Ba(BF4)F (Pmn2_1) by HSE -> calculated min. direct gap 10.05 eV